oxygen on Ru(0001), after 3 L of O2 at 350 K by the mean of r2SCAN and BEEF-vdW → adsorption energy of the last O atoms -2.26 eV, mean O adsorption energy -2.79 eV